## (010)-oriented SnGeSiN4 surface (P21/m), 7.8 Å thick layer
DFT (PBE) results
electron affinity: 5.39 eV

## (110)-oriented MgO surface (F-43m), 8.0 Å thick layer
DFT (PBE) results
remark: doubtful: it includes the strain energy of another functional's geometry
surface energy σ: 1.37 J/m2
experiment: MgO (Fm-3m): surface energy = 1.2 J/m² (single crystal, solid-vapour)

## MoCoSi, film, in (110) orientation,, thickness ≈ 8 Å, indices referred to the ordered cell, Pt substituted for the outermost Co
AM05 results
density of electronic states g(E) within roughly 0.2 eV on either side of the Fermi level: 0.629 states/eV per atom
spin polarization ratio near the Fermi energy: 42.81 %
largest single-site spin moment (m_max): 0.457 μ_B

## Ge2BiSbTe2Se3 (Cm)
HSEsol results
remark: doubtful: it includes the strain energy of another functional's geometry
mixing enthalpy with respect to Cm Ge2BiSbTe5 and Cm Ge2BiSbSe5: 10.16 meV atom⁻¹

## Cd4Se3S (P-43m), In substituting for Cd, 1 in 16
DFT-LDA results
computed max. energy gap near EF: 0.276 eV
computed energy of the lowest unoccupied state relative to the highest occupied state: 0.000 eV

## IrCoSi2 (P21), (001) surface, 9.2 Å film
DFT (PBEsol) results
WF: 4.74 eV

## (010)-oriented In4P2AsSb surface (Cm), 8.7 Å thick layer
DFT (PBE) results
ionization energy: 4.95 eV

## (10-10)-oriented C14 Laves phase YRe2 surface, 4.7 Å thick layer
AM05 results
WF: 2.40 eV

## PtSSe (P21/m), 2D sheet, number of layers: 3
rev-vdW-DF2 results
electron affinity: 4.85 eV

## sudburyite (PdSb), (11-20) facet, 8.1 Å thick layer
AM05 results
density of electronic states g(E) within roughly 0.2 eV on either side of the Fermi level: 0.481 states/eV per atom

## NbWSe4 (P-3m1), point defect Mo_{W}, on 1 of 6 sublattice sites
PBE+D3(BJ) results
remark: doubtful
cell length c: 25.34 angstrom

## (11-20)-oriented InGaNAs surface (P3m1), 5.6 Å thick layer
DFT (PBEsol) results
electron affinity: 4.70 eV